| compound | case | method | remark | result |
|---|---|---|---|---|
| gas-phase reaction Ru(dmbd)(CO)2 + C6H5OH → RuH(OC6H5)(dmbd)(CO)2 | second reactant: a molecular model of a phenolic hydroxyl; surface modeled: an oxidised carbon mask, or a resist; dmbd: 2,3-dimethylbutadiene | ωB97M-V//ωB97X-D3(BJ) | - | Eckart tunneling factor at the highest transition state (100 °C) 2.4; Eckart tunneling factor at the highest transition state (200 °C) 1.7; Eckart tunneling factor at the highest transition state (300 °C) 1.4; Eckart tunneling factor at the highest transition state (400 °C) 1.3 |
| silylation channel of the gas-phase TaBr5 + SiH4 reaction leading to Ta(SiH3)Br4 + HBr | - | ωB97M-V//ωB97X-D3(BJ) | - | Eckart tunneling factor at the highest transition state (100 °C) 1.1; Eckart tunneling factor at the highest transition state (200 °C) 1.1; Eckart tunneling factor at the highest transition state (300 °C) 1; Eckart tunneling factor at the highest transition state (400 °C) 1 |
| vapor-phase oxidative addition (OA) step Ni(PF3)3 + NH3 → NiH(NH2)(PF3)3 | - | ωB97M-V//ωB97X-D3(BJ) | - | Eckart tunneling factor at the highest transition state (100 °C, triplet path) 3.8; Eckart tunneling factor at the highest transition state (200 °C, triplet path) 2.1; Eckart tunneling factor at the highest transition state (300 °C, triplet path) 1.7; Eckart tunneling factor at the highest transition state (400 °C, triplet path) 1.4 |
| gas-phase protolysis Ru(C2H5)Cp(CO)2 + HCl → RuCpCl(CO)2 + C2H6 | - | ωB97M-V//ωB97X-D3(BJ) | - | Eckart tunneling factor at the highest transition state (100 °C) 2.5; Eckart tunneling factor at the highest transition state (200 °C) 1.7; Eckart tunneling factor at the highest transition state (300 °C) 1.4; Eckart tunneling factor at the highest transition state (400 °C) 1.3 |
| reaction of Ir(CH2CHCH2)(CO)3 with HI to form IrI(CO)3 and CH3CHCH2 in the gas phase | - | ωB97M-V//ωB97X-D3(BJ) | - | Eckart tunneling factor at the highest transition state (100 °C) 1; Eckart tunneling factor at the highest transition state (200 °C) 1; Eckart tunneling factor at the highest transition state (300 °C) 1; Eckart tunneling factor at the highest transition state (400 °C) 1 |
| vapor-phase oxidative addition (OA) step MoI4 + NH3 → MoH(NH2)I4 | - | ωB97M-V//ωB97X-D3(BJ) | - | Eckart tunneling factor at the highest transition state (100 °C, singlet path) 2.7; Eckart tunneling factor at the highest transition state (200 °C, singlet path) 1.8; Eckart tunneling factor at the highest transition state (300 °C, singlet path) 1.5; Eckart tunneling factor at the highest transition state (400 °C, singlet path) 1.3 |
| formation of Al(N(CH3)2)(CH3)Cl and SiH3CH3 from Al(CH3)2Cl and SiH3N(CH3)2 by gas-phase ligand exchange | - | ωB97M-V//ωB97X-D3(BJ) | - | Eckart tunneling factor at the highest transition state (100 °C) 1.1; Eckart tunneling factor at the highest transition state (200 °C) 1; Eckart tunneling factor at the highest transition state (300 °C) 1; Eckart tunneling factor at the highest transition state (400 °C) 1 |
| silylation channel of the gas-phase SiBr4 + SiH4 reaction leading to SiH3SiBr3 + HBr | - | ωB97M-V//ωB97X-D3(BJ) | - | Eckart tunneling factor at the highest transition state (100 °C) 1.7; Eckart tunneling factor at the highest transition state (200 °C) 1.4; Eckart tunneling factor at the highest transition state (300 °C) 1.2; Eckart tunneling factor at the highest transition state (400 °C) 1.2 |
| the gas-phase addition MoO2F2 + H2 → MoH(O)(OH)F2 | - | ωB97M-V//ωB97X-D3(BJ) | - | Eckart tunneling factor at the highest transition state (100 °C) 13; Eckart tunneling factor at the highest transition state (200 °C) 3.8; Eckart tunneling factor at the highest transition state (300 °C) 2.3; Eckart tunneling factor at the highest transition state (400 °C) 1.8 |
| gas-phase addition MoO2(acac)2 + H2O → MoO(acac)2(OH)2 | acac: acetylacetonate | ωB97M-V//ωB97X-D3(BJ) | - | Eckart tunneling factor at the highest transition state (100 °C) 3.8; Eckart tunneling factor at the highest transition state (200 °C) 2.2; Eckart tunneling factor at the highest transition state (300 °C) 1.7; Eckart tunneling factor at the highest transition state (400 °C) 1.5 |
| gas-phase reaction Si(CH3)3(N(CH3)2) + cyclo[CH2SiH2CH2SiH2] → Si(CH3)3(CH2SiH2CH2SiH2N(CH3)2) | second reactant: a molecular model of a carbosilane ring of two Si; surface modeled: a low-k organosilicate | ωB97M-V//ωB97X-D3(BJ) | - | Eckart tunneling factor at the highest transition state (100 °C) 1; Eckart tunneling factor at the highest transition state (200 °C) 1; Eckart tunneling factor at the highest transition state (300 °C) 1; Eckart tunneling factor at the highest transition state (400 °C) 1 |
| reaction of AlH(CH3)2 with HI to form AlH(CH3)I and CH4 in the gas phase | - | ωB97M-V//ωB97X-D3(BJ) | - | Eckart tunneling factor at the highest transition state (100 °C) 1.2; Eckart tunneling factor at the highest transition state (200 °C) 1.1; Eckart tunneling factor at the highest transition state (300 °C) 1.1; Eckart tunneling factor at the highest transition state (400 °C) 1.1 |
| gas-phase oxidative addition Ru(chd)(CO)2 + SiH2Cl2 → Ru(SiH2Cl)(chd)Cl(CO)2 | chd: 1,3-cyclohexadiene | ωB97M-V//ωB97X-D3(BJ) | - | Eckart tunneling factor at the highest transition state (100 °C) 1; Eckart tunneling factor at the highest transition state (200 °C) 1; Eckart tunneling factor at the highest transition state (300 °C) 1; Eckart tunneling factor at the highest transition state (400 °C) 1 |
| formation of Mo(N(CH3)2)3(SiH3) and HN(CH3)2 from Mo(N(CH3)2)4 and SiH4 in the gas phase | - | ωB97M-V//ωB97X-D3(BJ) (ωB97X-V for some structures) | - | Eckart tunneling factor at the highest transition state (100 °C, singlet path) 3.7; Eckart tunneling factor at the highest transition state (200 °C, singlet path) 2.1; Eckart tunneling factor at the highest transition state (300 °C, singlet path) 1.6; Eckart tunneling factor at the highest transition state (400 °C, singlet path) 1.4 |
| gas-phase abstraction Ru(cymene)(chd) + H → Ru(cyclo[C(CH(CH3)2)CHCHC(CH2)CHCH])(chd) + H2 | chd: 1,3-cyclohexadiene, cymene: p-cymene | ωB97M-V//ωB97X-D3(BJ) | - | Eckart tunneling factor at the highest transition state (100 °C) 4.7; Eckart tunneling factor at the highest transition state (200 °C) 2.6; Eckart tunneling factor at the highest transition state (300 °C) 1.9; Eckart tunneling factor at the highest transition state (400 °C) 1.6 |
| gas-phase reaction Ru(chd)(CO)2 + Si(OH)3(Si(OH)3) → Ru(Si(OH)3)2(chd)(CO)2 | second reactant: a molecular model of an oxygen vacancy, which is an Si-Si bond; surface modeled: silica; chd: 1,3-cyclohexadiene | ωB97M-V//ωB97X-D3(BJ) | - | Eckart tunneling factor at the highest transition state (100 °C) 1; Eckart tunneling factor at the highest transition state (200 °C) 1; Eckart tunneling factor at the highest transition state (300 °C) 1; Eckart tunneling factor at the highest transition state (400 °C) 1 |
| the gas-phase reaction HfI4 + Si(NH2)4 → Hf(NHSi(NH2)3)I3 + HI | second reactant: a molecular model of an amino group; surface modeled: silicon nitride | ωB97M-V//ωB97X-D3(BJ) | another of the model's groups binds in the highest saddle, which may lie too low | Eckart tunneling factor at the highest transition state (100 °C) 1; Eckart tunneling factor at the highest transition state (200 °C) 1; Eckart tunneling factor at the highest transition state (300 °C) 1; Eckart tunneling factor at the highest transition state (400 °C) 1 |
| the gas-phase ligand exchange SiHCl3 + Al(N(CH3)2)3 → SiHCl2N(CH3)2 + Al(N(CH3)2)2Cl | - | ωB97M-V//ωB97X-D3(BJ) | - | Eckart tunneling factor at the highest transition state (100 °C) 1; Eckart tunneling factor at the highest transition state (200 °C) 1; Eckart tunneling factor at the highest transition state (300 °C) 1; Eckart tunneling factor at the highest transition state (400 °C) 1 |
| vapor-phase abstraction reaction of InCl3 with hydrogen atoms producing InCl2 and HCl | - | ωB97M-V//ωB97X-D3(BJ) | - | Eckart tunneling factor at the highest transition state (100 °C) 1.3; Eckart tunneling factor at the highest transition state (200 °C) 1.2; Eckart tunneling factor at the highest transition state (300 °C) 1.1; Eckart tunneling factor at the highest transition state (400 °C) 1.1 |
| gas-phase reaction between WOF4 and SiCl2 yielding the insertion product WO(SiCl2F)F3 | - | ωB97M-V//ωB97X-D3(BJ) | - | Eckart tunneling factor at the highest transition state (100 °C) 1; Eckart tunneling factor at the highest transition state (200 °C) 1; Eckart tunneling factor at the highest transition state (300 °C) 1; Eckart tunneling factor at the highest transition state (400 °C) 1 |
| the gas-phase ligand exchange HfCl4 + Al(C2H5)3 → Hf(C2H5)Cl3 + Al(C2H5)2Cl | - | ωB97M-V//ωB97X-D3(BJ) | - | Eckart tunneling factor at the highest transition state (100 °C) 1; Eckart tunneling factor at the highest transition state (200 °C) 1; Eckart tunneling factor at the highest transition state (300 °C) 1; Eckart tunneling factor at the highest transition state (400 °C) 1 |
| the gas-phase protolysis Mo(CH2CHCH2)Cp(CO)2 + HCl → Mo(CH2CHCH2)Cl(CO)2 + CpH | - | ωB97M-V//ωB97X-D3(BJ) | - | Eckart tunneling factor at the highest transition state (100 °C) 1; Eckart tunneling factor at the highest transition state (200 °C) 1; Eckart tunneling factor at the highest transition state (300 °C) 1; Eckart tunneling factor at the highest transition state (400 °C) 1 |
| the gas-phase protolysis NbF5 + HN(CH3)2 → Nb(N(CH3)2)F4 + HF | - | ωB97M-V//ωB97X-D3(BJ) | - | Eckart tunneling factor at the highest transition state (100 °C) 1; Eckart tunneling factor at the highest transition state (200 °C) 1; Eckart tunneling factor at the highest transition state (300 °C) 1; Eckart tunneling factor at the highest transition state (400 °C) 1 |
| the gas-phase silylation Si(CH3)3(N(CH3)2) + Si2H6 → CH3N(CH3)Si(CH3)2SiH3 + SiH3CH3 | - | ωB97M-V//ωB97X-D3(BJ) | - | Eckart tunneling factor at the highest transition state (100 °C) 1.1; Eckart tunneling factor at the highest transition state (200 °C) 1.1; Eckart tunneling factor at the highest transition state (300 °C) 1; Eckart tunneling factor at the highest transition state (400 °C) 1 |